Crystal  Symmetry  System  Method  Result
Ca$_2$PBr  R$\bar{3}$m  fixed Ca$_2$PI cell  DFT (LDA)  Hill-averaged shear modulus G$_H$ 17.80 GPa; isotropic Young's modulus in the Voigt–Reuss–Hill (VRH) scheme 44.15 GPa; elastic constant C$_{11}$ 66.96 GPa; elastic constant C$_{12}$ 17.65 GPa; elastic constant C$_{13}$ 10.44 GPa
ZnIn3AsTe4  P1  -  DFT (r2SCAN)  reciprocal of the direction-averaged inverse hole effective mass 0.231 m₀
Na$_2$TlNbO$_4$  I$\bar{4}$2m  -  DFT (r2SCAN)  lattice parameter a 5.885 angstrom; c 7.626 angstrom; mass per unit volume 5.122 g/cm3; average nearest-neighbor distance ⟨d$_{NN}$⟩ 2.094 angstrom; shortest center-to-vertex distance in the Na coordination polyhedron 2.314 angstrom; longest Na bond length in the first coordination shell 2.314 angstrom
Li$_2$RhSb  F$\bar{4}$3m  -  r²SCAN-L  formation energy -0.57 eV atom⁻¹